DFT results

Q: What does HSE06 ΔSCF on r2SCAN+rVV10 geometries give for a surface O atom (bonded to Si, and to V of the adsorbate; 0.3 Å below the adsorbate-free surface's top heavy atom) beside the adsorbed product of the step O-V(NMe2)3* + H2O → O-V(NMe2)2(OH)* + HNMe2 (earlier: V(NMe2)4 binds at O-H and loses NMe2 as HNMe2) on (101)-oriented α-cristobalite SiO₂ with a single-silanol surface concentration of 4.9 × 10¹⁴ cm⁻² (areal coverage of 0.61 per square nanometer) (remark: its lab check passed, but had no case like this; the product may have lower forms)?
A: The O 1s core-level binding energy (CLBE, from the surface's pre-adsorption vacuum level, aligned to one measured peak) is 536.66 eV and the oxygen 1s core-electron binding energy shift (ΔCEBE) from the same level in the substrate is -1.29 eV.

Task: estimate the HSE06 ΔSCF on r2SCAN+rVV10 geometries result for a surface O atom (bonded to 3 Hf, and to B of the adsorbate; 3.0 Å below the adsorbate-free surface's top heavy atom) beside intact adsorbed BCl3 on F/a-HfO₂ at 6.7 F atoms nm⁻² (areal coverage of 0.84 per square nanometer) (remark: its lab check passed, but had no case like this; one small patch, and a learned potential made the glass; the surface is metastable, as it has a lower form).
Answer: O 1s core-level binding energy (CLBE, from the surface's pre-adsorption vacuum level, aligned to one measured peak) 537.45 eV and oxygen 1s core-electron binding energy shift (ΔCEBE) from the same level in the substrate 1.82 eV